Computed values

formula & system & functional & remark & result \\
\hline
amorphous ternary oxide containing indium and gallium in a mole ratio of 1 to 5 & O atom (neighbours Ga at 1.95 Å (which has 4 O), Ga at 1.98 Å (5 O), Ga at 2.01 Å (5 O), Ga at 2.27 Å (5 O); 3.87 Å from the defect) at an O vacancy (charge +2; the missing O was bonded to 1 In and 2 Ga; nearest metals Ga at 2.4 Å, Ga at 2.6 Å, In at 2.6 Å, In at 3.0 Å and Ga at 3.1 Å) & r2SCAN with half a core hole & such values missed their lab check; a learned potential made the glass; includes a lasting rearrangement of the glass & change in oxygen K-edge X-ray absorption onset energy from that of the same atom without the defect 0.41 eV; O K-edge NEXAFS centroid shift referenced to the same atom without the defect -0.60 eV \\
amorphous InGaZnO4 of low density (5.24 g/cm³) & O atom (neighbours Ga at 1.86 Å (which has 4 O), Ga at 2.02 Å (5 O), In at 2.24 Å (6 O), In at 2.37 Å (5 O); 3.37 Å from the defect) at an O vacancy (charge 0; the missing O was bonded to 2 Ga and 1 Zn; nearest metals Zn at 1.5 Å, Ga at 1.5 Å, Ga at 2.6 Å, In at 3.3 Å and In at 3.8 Å) & r2SCAN with half a core hole & such values missed their lab check; a learned potential made the glass; includes a lasting rearrangement of the glass & change in oxygen K-edge X-ray absorption onset energy from that of the same atom without the defect -0.37 eV; O K-edge NEXAFS centroid shift referenced to the same atom without the defect 0.32 eV \\
amorphous ternary oxide containing gallium and zinc in a mole ratio of 1 to 1 & O atom (neighbours Zn at 1.98 Å (which has 4 O), Zn at 1.98 Å (4 O), Zn at 2.01 Å (4 O), Zn at 2.03 Å (4 O); 2.69 Å from the defect) at an O vacancy (charge +2; the missing O was bonded to 1 Ga and 2 Zn; nearest metals Zn at 1.9 Å, Ga at 2.4 Å, Zn at 2.4 Å, Ga at 2.7 Å and Zn at 2.8 Å) & r2SCAN with half a core hole & such values missed their lab check; a learned potential made the glass & change in oxygen K-edge X-ray absorption onset energy from that of the same atom without the defect 0.42 eV; O K-edge NEXAFS centroid shift referenced to the same atom without the defect -0.07 eV \\
amorphous In-Ga-Zn oxide (In:Ga:Zn = 2:2:1) & hydroxyl's O at interstitial H (charge +1) & r2SCAN with a full core hole & such values missed their lab check; a learned potential made the glass; some sites include a lasting rearrangement of the glass & O K-edge XANES onset energy shift with respect to the same atom in the defect-free host, 33-site average 1.82 eV; O K-edge absorption onset shift relative to the same atom without the defect, minimum over 33 sites 1.01 eV; displacement of the oxygen K-edge absorption threshold energy from the same atom's defect-free value, maximum over 33 sites 2.59 eV; variability (1 SD) of the O K-edge absorption threshold shift across 33 sites 0.44 eV; O K-edge XAS onset shift versus the same atom in the defect-free cell, averaged over 3 sites with 2 Ga neighbours 1.79 eV \\
amorphous In-Ga-Zn oxide (In:Ga:Zn = 1:2:1) & O atom (neighbours Ga at 1.85 Å (which has 4 O), Ga at 1.86 Å (4 O), Zn at 2.00 Å (4 O); 3.36 Å from the defect) at an O vacancy (charge +2; the missing O was bonded to 2 Ga and 1 Zn; nearest metals Zn at 2.1 Å, Ga at 2.3 Å, Ga at 2.9 Å, Ga at 3.0 Å and Zn at 3.7 Å) & r2SCAN with a full core hole & such values missed their lab check; a learned potential made the glass & change in oxygen K-edge X-ray absorption onset energy from that of the same atom without the defect -0.19 eV; O K-edge NEXAFS centroid shift referenced to the same atom without the defect 0.42 eV \\
amorphous In-Ga-Zn oxide (In:Ga:Zn = 2:3:1) & O atom (neighbours Zn at 1.98 Å (which has 5 O), In at 2.14 Å (6 O), In at 2.22 Å (4 O), In at 2.35 Å (6 O); 3.53 Å from the defect) at an O vacancy (charge 0; the missing O was bonded to 1 In, 1 Ga and 1 Zn; nearest metals In at 1.8 Å, Ga at 2.0 Å, Zn at 2.2 Å, In at 3.3 Å and In at 3.5 Å) & r2SCAN with half a core hole & such values missed their lab check; a learned potential made the glass; includes a lasting rearrangement of the glass & change in oxygen K-edge X-ray absorption onset energy from that of the same atom without the defect -0.29 eV; O K-edge NEXAFS centroid shift referenced to the same atom without the defect 0.16 eV \\
non-crystalline In–Ga–Zn oxide with [In]:[Ga]:[Zn] = 3:2:1 & O atom (neighbours Ga at 1.92 Å (which has 5 O), In at 2.09 Å (5 O), In at 2.16 Å (6 O), In at 2.47 Å (5 O); 3.69 Å from the defect) at an O vacancy (charge +2; the missing O was bonded to 2 In and 2 Ga; nearest metals In at 2.2 Å, Ga at 2.2 Å, Ga at 2.3 Å, In at 2.4 Å and In at 3.0 Å) & r2SCAN with a full core hole & such values missed their lab check; a learned potential made the glass; includes a lasting rearrangement of the glass & change in oxygen K-edge X-ray absorption onset energy from that of the same atom without the defect -0.47 eV; O K-edge NEXAFS centroid shift referenced to the same atom without the defect 0.41 eV \\
amorphous ternary oxide containing gallium and zinc in a mole ratio of 5 to 1 & O atom (neighbours Ga at 1.85 Å (which has 4 O), Ga at 1.88 Å (4 O), Ga at 1.93 Å (4 O); 2.43 Å from the defect) at an O vacancy (charge +2; the missing O was bonded to 3 Ga; nearest metals Ga at 2.0 Å, Ga at 2.1 Å, Ga at 2.7 Å, Ga at 2.7 Å and Zn at 3.2 Å) & r2SCAN with a full core hole & such values missed their lab check; a learned potential made the glass & change in oxygen K-edge X-ray absorption onset energy from that of the same atom without the defect 0.12 eV; O K-edge NEXAFS centroid shift referenced to the same atom without the defect -0.09 eV \\
amorphous ternary oxide containing indium and zinc in a mole ratio of 1 to 3 & O atom (neighbours Zn at 1.90 Å (which has 4 O), Zn at 2.02 Å (4 O), Zn at 2.04 Å (4 O), In at 2.07 Å (5 O); 2.38 Å from the defect) at an O vacancy (charge +2; the missing O was bonded to 2 In and 2 Zn; nearest metals Zn at 2.3 Å, Zn at 2.4 Å, In at 2.5 Å, In at 2.6 Å and Zn at 2.9 Å) & r2SCAN with half a core hole & such values missed their lab check; a learned potential made the glass & change in oxygen K-edge X-ray absorption onset energy from that of the same atom without the defect -0.20 eV; O K-edge NEXAFS centroid shift referenced to the same atom without the defect 0.14 eV \\
non-crystalline In–Ga–Zn oxide with [In]:[Ga]:[Zn] = 1:3:2 & O atom (neighbours Ga at 1.93 Å (which has 4 O), Ga at 1.93 Å (4 O), Zn at 1.99 Å (4 O), Zn at 2.16 Å (4 O); 1.76 Å from the defect) at an O vacancy (charge +2; the missing O was bonded to 1 In, 1 Ga and 2 Zn; nearest metals Ga at 2.0 Å, Zn at 2.1 Å, Zn at 2.5 Å, In at 2.7 Å and Ga at 3.5 Å) & r2SCAN with half a core hole & such values missed their lab check; a learned potential made the glass; includes a lasting rearrangement of the glass & change in oxygen K-edge X-ray absorption onset energy from that of the same atom without the defect 0.24 eV; O K-edge NEXAFS centroid shift referenced to the same atom without the defect -0.18 eV \\
non-crystalline In–Ga–Zn oxide with [In]:[Ga]:[Zn] = 5:1:3 & O atom (neighbours Ga at 1.82 Å (which has 4 O), Zn at 1.99 Å (4 O), In at 2.10 Å (5 O); 2.57 Å from the defect) at an O vacancy (charge +2; the missing O was bonded to 2 In and 1 Ga; nearest metals In at 1.4 Å, In at 2.5 Å, Zn at 2.9 Å, Ga at 3.0 Å and Zn at 3.3 Å) & r2SCAN with a full core hole & such values missed their lab check; a learned potential made the glass; includes a lasting rearrangement of the glass & change in oxygen K-edge X-ray absorption onset energy from that of the same atom without the defect -0.29 eV; O K-edge NEXAFS centroid shift referenced to the same atom without the defect 0.10 eV \\
amorphous In-Ga oxide (In:Ga = 2:1) & O atom (of a hydroxyl; neighbours Ga at 1.91 Å (which has 5 O), In at 2.32 Å (6 O); H at 0.973 Å; 0.97 Å from the defect) at interstitial H (charge +1; as a hydroxyl; nearest metals Ga at 2.4 Å, In at 2.7 Å, Ga at 2.8 Å, Ga at 3.0 Å and In at 3.2 Å) & r2SCAN with half a core hole & such values missed their lab check; a learned potential made the glass & change in oxygen K-edge X-ray absorption onset energy from that of the same atom without the defect 1.70 eV; O K-edge NEXAFS centroid shift referenced to the same atom without the defect 0.98 eV \\
amorphous-phase In₂O₃ & O atom (neighbours In at 2.11 Å (which has 5 O), In at 2.19 Å (6 O), In at 2.31 Å (6 O), In at 2.34 Å (6 O), In at 2.62 Å (6 O); 2.44 Å from the defect) at an O vacancy (charge +2; the missing O was bonded to 3 In; nearest metals In at 2.2 Å, In at 2.3 Å, In at 2.4 Å, In at 3.1 Å and In at 3.2 Å) & LAK with a full core hole on r2SCAN geometries & such values missed their lab check; a learned potential made the glass & change in oxygen K-edge X-ray absorption onset energy from that of the same atom without the defect -0.04 eV; O K-edge NEXAFS centroid shift referenced to the same atom without the defect -0.28 eV \\
amorphous ternary oxide containing gallium and zinc in a mole ratio of 1 to 2 & O atom (neighbours Zn at 1.84 Å (which has 3 O), Zn at 1.98 Å (4 O), Zn at 2.00 Å (4 O), Zn at 2.02 Å (4 O); 3.3 Å from the defect) at an O vacancy (charge +2; the missing O was bonded to 4 Zn; nearest metals Zn at 2.4 Å, Zn at 2.5 Å, Zn at 2.7 Å, Zn at 2.8 Å and Zn at 3.2 Å) & LAK with a full core hole on r2SCAN geometries & such values missed their lab check; a learned potential made the glass & change in oxygen K-edge X-ray absorption onset energy from that of the same atom without the defect -0.52 eV; O K-edge NEXAFS centroid shift referenced to the same atom without the defect 0.36 eV \\
non-crystalline In–Ga–Zn oxide with [In]:[Ga]:[Zn] = 1:4:1 & O atom (neighbours Ga at 1.82 Å (which has 4 O), In at 2.17 Å (6 O), Ga at 2.24 Å (5 O); 3.92 Å from the defect) at an O vacancy (charge +2; the missing O was bonded to 2 Ga and 1 Zn; nearest metals Ga at 2.2 Å, Zn at 2.5 Å, Ga at 2.9 Å, Ga at 3.0 Å and Ga at 3.2 Å) & r2SCAN with a full core hole & such values missed their lab check; a learned potential made the glass; includes a lasting rearrangement of the glass & change in oxygen K-edge X-ray absorption onset energy from that of the same atom without the defect -1.15 eV; O K-edge NEXAFS centroid shift referenced to the same atom without the defect -0.24 eV \\
amorphous ternary oxide containing indium and gallium in a mole ratio of 1 to 2 & O atom (neighbours Ga at 1.82 Å (which has 4 O), Ga at 1.84 Å (4 O); 3.78 Å from the defect) at an O vacancy (charge 0; the missing O was bonded to 2 In and 1 Ga; nearest metals In at 1.6 Å, Ga at 1.8 Å, In at 2.7 Å, Ga at 3.0 Å and Ga at 3.3 Å) & LAK with a full core hole on r2SCAN geometries & such values missed their lab check; a learned potential made the glass & change in oxygen K-edge X-ray absorption onset energy from that of the same atom without the defect -0.31 eV; O K-edge NEXAFS centroid shift referenced to the same atom without the defect -0.20 eV \\
amorphous ternary oxide containing gallium and zinc in a mole ratio of 1 to 5 & O atom (neighbours Zn at 1.83 Å (which has 3 O), Zn at 1.89 Å (5 O), Zn at 1.94 Å (4 O); 3.22 Å from the defect) at an O vacancy (charge +2; the missing O was bonded to 4 Zn; nearest metals Zn at 2.3 Å, Zn at 2.7 Å, Zn at 2.8 Å, Zn at 3.4 Å and Zn at 3.7 Å) & LAK with a full core hole on r2SCAN geometries & such values missed their lab check; a learned potential made the glass & change in oxygen K-edge X-ray absorption onset energy from that of the same atom without the defect -0.99 eV; O K-edge NEXAFS centroid shift referenced to the same atom without the defect -0.23 eV \\
non-crystalline In–Ga–Zn oxide with [In]:[Ga]:[Zn] = 1:1:2 & O atom (neighbours Ga at 1.91 Å (which has 4 O), Ga at 1.98 Å (4 O), In at 2.19 Å (5 O), In at 2.26 Å (6 O); 2.0 Å from the defect) at an O vacancy (charge +2; the missing O was bonded to 1 In and 2 Ga; nearest metals Ga at 1.8 Å, In at 2.4 Å, Ga at 2.7 Å, Ga at 3.2 Å and In at 3.6 Å) & r2SCAN with half a core hole & such values missed their lab check; a learned potential made the glass & change in oxygen K-edge X-ray absorption onset energy from that of the same atom without the defect 0.04 eV; O K-edge NEXAFS centroid shift referenced to the same atom without the defect -0.05 eV \\
amorphous-phase Ga₂O₃ & O atom (neighbours Ga at 1.86 Å (which has 4 O), Ga at 1.87 Å (4 O), Ga at 1.92 Å (4 O); 2.36 Å from the defect) at an O vacancy (charge 0; the missing O was bonded to 3 Ga; nearest metals Ga at 1.6 Å, Ga at 1.8 Å, Ga at 2.1 Å, Ga at 3.1 Å and Ga at 3.3 Å) & r2SCAN with a full core hole & such values missed their lab check; a learned potential made the glass & change in oxygen K-edge X-ray absorption onset energy from that of the same atom without the defect -0.27 eV; O K-edge NEXAFS centroid shift referenced to the same atom without the defect -0.07 eV \\
amorphous ternary oxide containing indium and gallium in a mole ratio of 3 to 1 & O atom (of a hydroxyl; neighbours Ga at 2.08 Å (which has 6 O), In at 2.14 Å (5 O), Ga at 2.16 Å (5 O); H at 0.992 Å; 0.99 Å from the defect) at interstitial H (charge +1; as a hydroxyl; nearest metals In at 2.6 Å, Ga at 2.6 Å, Ga at 2.7 Å, In at 2.9 Å and In at 2.9 Å) & r2SCAN with half a core hole & such values missed their lab check; a learned potential made the glass & change in oxygen K-edge X-ray absorption onset energy from that of the same atom without the defect 2.05 eV; O K-edge NEXAFS centroid shift referenced to the same atom without the defect 1.17 eV \\
non-crystalline In–Ga–Zn oxide with [In]:[Ga]:[Zn] = 1:3:6 & O atom (neighbours Ga at 1.85 Å (which has 4 O), Zn at 1.97 Å (3 O), Zn at 2.04 Å (5 O), Zn at 2.21 Å (4 O); 2.92 Å from the defect) at an O vacancy (charge 0; the missing O was bonded to 1 Ga and 3 Zn; nearest metals Ga at 1.6 Å, Zn at 1.6 Å, Zn at 2.1 Å, Zn at 2.4 Å and Ga at 3.4 Å) & r2SCAN with half a core hole & such values missed their lab check; a learned potential made the glass & change in oxygen K-edge X-ray absorption onset energy from that of the same atom without the defect -0.39 eV; O K-edge NEXAFS centroid shift referenced to the same atom without the defect 0.12 eV \\
amorphous ternary oxide containing indium and zinc in a mole ratio of 1 to 5 & O atom (neighbours Zn at 1.96 Å (which has 4 O), Zn at 2.01 Å (4 O), Zn at 2.04 Å (4 O), In at 2.17 Å (3 O); 2.91 Å from the defect) at an O vacancy (charge 0; the missing O was bonded to 2 In and 2 Zn; nearest metals In at 1.7 Å, Zn at 1.9 Å, Zn at 2.1 Å, In at 2.9 Å and Zn at 3.2 Å) & r2SCAN with a full core hole & such values missed their lab check; a learned potential made the glass; it may ionize in a larger cell & change in oxygen K-edge X-ray absorption onset energy from that of the same atom without the defect -0.17 eV; O K-edge NEXAFS centroid shift referenced to the same atom without the defect 0.13 eV \\
amorphous ternary oxide containing indium and zinc in a mole ratio of 1 to 2 & O atom (neighbours Zn at 1.92 Å (which has 4 O), Zn at 1.95 Å (4 O), In at 2.09 Å (6 O); 3.96 Å from the defect) at an O vacancy (charge 0; the missing O was bonded to 2 In and 2 Zn; nearest metals In at 1.5 Å, Zn at 1.9 Å, In at 2.6 Å, Zn at 3.0 Å and Zn at 3.0 Å) & r2SCAN with a full core hole & such values missed their lab check; a learned potential made the glass & change in oxygen K-edge X-ray absorption onset energy from that of the same atom without the defect -0.09 eV; O K-edge NEXAFS centroid shift referenced to the same atom without the defect 0.10 eV \\
non-crystalline In–Ga–Zn oxide with [In]:[Ga]:[Zn] = 3:1:1 & O atom (neighbours Zn at 1.84 Å (which has 4 O), Ga at 1.87 Å (4 O), In at 2.16 Å (6 O); 2.16 Å from the defect) at an O vacancy (charge +2; the missing O was bonded to 1 In, 1 Ga and 1 Zn; nearest metals In at 2.1 Å, Ga at 2.1 Å, Zn at 2.4 Å, In at 3.2 Å and Ga at 3.3 Å) & LAK with a full core hole on r2SCAN geometries & such values missed their lab check; a learned potential made the glass & change in oxygen K-edge X-ray absorption onset energy from that of the same atom without the defect -0.19 eV; O K-edge NEXAFS centroid shift referenced to the same atom without the defect 0.10 eV \\
amorphous In-Zn oxide (In:Zn = 1:1) & O atom (neighbours Zn at 1.95 Å (which has 4 O), Zn at 1.96 Å (4 O), In at 2.10 Å (3 O), In at 2.51 Å (5 O); 2.86 Å from the defect) at an O vacancy (charge 0; the missing O was bonded to 1 In and 2 Zn; nearest metals In at 1.2 Å, Zn at 1.8 Å, Zn at 1.8 Å, In at 3.4 Å and Zn at 3.5 Å) & r2SCAN with a full core hole & such values missed their lab check; a learned potential made the glass & change in oxygen K-edge X-ray absorption onset energy from that of the same atom without the defect 0.30 eV; O K-edge NEXAFS centroid shift referenced to the same atom without the defect -0.15 eV \\
non-crystalline In–Ga–Zn oxide with [In]:[Ga]:[Zn] = 2:1:3 & O atom (neighbours Zn at 1.89 Å (which has 5 O), Ga at 1.92 Å (4 O), Zn at 1.97 Å (4 O), In at 2.45 Å (6 O); 3.93 Å from the defect) at an O vacancy (charge +2; the missing O was bonded to 2 In, 1 Ga and 1 Zn; nearest metals In at 2.2 Å, Ga at 2.3 Å, In at 2.3 Å, Zn at 2.9 Å and Zn at 3.4 Å) & r2SCAN with a full core hole & such values missed their lab check; a learned potential made the glass; includes a lasting rearrangement of the glass & change in oxygen K-edge X-ray absorption onset energy from that of the same atom without the defect -0.02 eV; O K-edge NEXAFS centroid shift referenced to the same atom without the defect 0.14 eV \\
amorphous ternary oxide containing indium and zinc in a mole ratio of 2 to 1 & O atom (neighbours Zn at 1.97 Å (which has 4 O), In at 2.20 Å (5 O), In at 2.27 Å (7 O), In at 2.37 Å (6 O); 2.76 Å from the defect) at an O vacancy (charge +2; the missing O was bonded to 3 In; nearest metals In at 2.1 Å, In at 2.6 Å, In at 3.4 Å, In at 3.5 Å and In at 3.5 Å) & LAK with a full core hole on r2SCAN geometries & such values missed their lab check; a learned potential made the glass & change in oxygen K-edge X-ray absorption onset energy from that of the same atom without the defect -0.41 eV; O K-edge NEXAFS centroid shift referenced to the same atom without the defect -0.11 eV \\
amorphous ternary oxide containing indium and zinc in a mole ratio of 5 to 1 & O atom (of a hydroxyl; neighbours In at 2.18 Å (which has 6 O), In at 2.19 Å (5 O), In at 2.32 Å (6 O); H at 0.983 Å; 0.98 Å from the defect) at interstitial H (charge +1; as a hydroxyl; nearest metals Zn at 2.3 Å, In at 2.4 Å, In at 2.4 Å, In at 2.6 Å and In at 3.7 Å) & r2SCAN with half a core hole & such values missed their lab check; a learned potential made the glass & change in oxygen K-edge X-ray absorption onset energy from that of the same atom without the defect 2.47 eV; O K-edge NEXAFS centroid shift referenced to the same atom without the defect 1.73 eV \\
amorphous In-Ga-Zn oxide (In:Ga:Zn = 3:1:2) & O atom (of a hydroxyl; neighbours In at 2.21 Å (which has 5 O), In at 2.26 Å (6 O), In at 2.37 Å (6 O); H at 0.966 Å; 0.97 Å from the defect) at interstitial H (charge +1; as a hydroxyl; nearest metals Ga at 2.7 Å, In at 2.8 Å, In at 2.8 Å, In at 2.8 Å and Zn at 2.9 Å) & r2SCAN with half a core hole & such values missed their lab check; a learned potential made the glass; includes a lasting rearrangement of the glass & change in oxygen K-edge X-ray absorption onset energy from that of the same atom without the defect 1.54 eV; O K-edge NEXAFS centroid shift referenced to the same atom without the defect 1.43 eV \\
non-crystalline In–Ga–Zn oxide with [In]:[Ga]:[Zn] = 5:1:6 & O atom (neighbours Zn at 2.02 Å (which has 4 O), Ga at 2.07 Å (5 O), Zn at 2.10 Å (4 O), In at 2.21 Å (5 O); 3.83 Å from the defect) at an O vacancy (charge +2; the missing O was bonded to 4 Zn; nearest metals Zn at 2.0 Å, Zn at 2.1 Å, Zn at 2.1 Å, Zn at 2.3 Å and Ga at 3.3 Å) & LAK with a full core hole on r2SCAN geometries & such values missed their lab check; a learned potential made the glass & change in oxygen K-edge X-ray absorption onset energy from that of the same atom without the defect -0.79 eV; O K-edge NEXAFS centroid shift referenced to the same atom without the defect 0.37 eV \\